Computed values

Task: estimate the r2SCAN result for rhombohedral Ba2EuV2O8 (space group R-3m).
Answer: formation enthalpy -3.10 eV/atom

Q: What does r2SCAN+rVV10 give for tetragonal In2Sn2Bi (space group I4/mmm)?
A: The cell volume per atom is 27.5 Å³/atom.

Task: estimate the r2SCAN result for NiPd3 (space group P4/mmm).
Answer: magnetization 0.40 T and P(E_F) -61 %

Q: What does r2SCAN give for cubic MgNi4Sb (space group F-43m)?
A: The 450 nm reflectance is 52 %, the 550 nm reflectance is 61 %, the 633 nm reflectance is 61 % and the 650 nm reflectance is 62 %.

Q: What does r2SCAN give for monoclinic MgAg5Ga6 (space group C2/m)?
A: The formation enthalpy is 0.01 eV/atom.

Task: estimate the r2SCAN+rVV10 result for RbK4CuAs2 (space group P63/mmc).
Answer: electron density-of-states effective mass 0.26 m_e, N_c at 300 K 3.4e+18 cm^-3, spacing of the two lowest CBs 0.82 eV, m_h* 4.5 m_e, effective hole mass for density of states calculations 13 m_e and effective density of states at the valence band edge at 300 K 1.2e+21 cm^-3

Task: estimate the r2SCAN result for TaNb6W (space group P4/mmm).
Answer: mean Bader basin volume V_Bader of Ta 19.4 Å^3, mean Bader basin volume V_Bader of Nb 16.8 Å^3 and mean Bader basin volume V_Bader of W 21.4 Å^3

Task: estimate the r2SCAN+rVV10 result for monoclinic Nb2NiSe2S4 (space group C2/m).
Answer: Ni 3d orbital occupancy per atom 8.7, occupied Ni 3d band center relative to the Fermi level -2.16 eV, Nb 4d orbital occupancy per atom 4.0, Se 4p orbital occupancy per atom 4.3, occupied Se 4p band center relative to the Fermi level -2.86 eV and S 3p orbital occupancy per atom 4.4

Q: What does r2SCAN give for trigonal Na2Pb2Ge2O7 (space group P-3)?
A: The Ge 4p orbital occupancy per atom is 1.0, the normalized first moment of the occupied Ge 4p projected density of states about the VBM is -3.95 eV, the O 2p orbital occupancy per atom is 5.0 and the normalized first moment of the occupied O 2p projected density of states about the VBM is -2.22 eV.

Q: What does r2SCAN+rVV10 shifted to the HSE06 gap give for tetragonal C3H2O4 (space group P4_12_12)?
A: The static index of refraction (electronic only) is 1.57, the clamped-ion dielectric permittivity ε(∞) is 2.47, the RI at 589 nm is 1.59, the long-wavelength Δn is 0.105, the Δn at 589 nm is 0.116 and the constringence is 47.

Q: What does r2SCAN give for Remeika phase Sr3Rh4Sn13?
A: The distance between the nearest rhodium and tin atoms is 2.69 Å, the Sn–Sn nearest-neighbor distance is 3.03 Å and the distance between the nearest strontium and tin atoms is 3.45 Å.

Q: What does r2SCAN give for monoclinic K2Pd(NO3)4 (space group P2_1/c)?
A: The O 2p orbital occupancy per atom is 4.5 and the normalized first moment of the occupied O 2p projected density of states about the VBM is -4.02 eV.

Task: estimate the r2SCAN result for Rb2B4O7 (space group P-1).
Answer: elastic modulus c44 22.9 GPa, elastic modulus c55 27.6 GPa, elastic modulus c66 19.0 GPa, elastic modulus c14 -4.8 GPa, elastic modulus c15 0.4 GPa and elastic modulus c16 -6.8 GPa

Task: estimate the r2SCAN+SOC result for monoclinic Tl3Sn2TaS6 (space group C2/m).
Answer: r2SCAN-calculated gap including spin-orbit effects 0.53 eV

Task: estimate the r2SCAN result for tetragonal Sc2FeSnC (space group P4/mmm).
Answer: d(log moment)/d(log volume) 0.76 and modulus of hydrostatic compression 111 GPa

Task: estimate the r2SCAN result for Ga3O3N (space group R-3m).
Answer: distance between the nearest gallium and nitrogen atoms 1.89 Å and distance between the nearest gallium and oxygen atoms 1.91 Å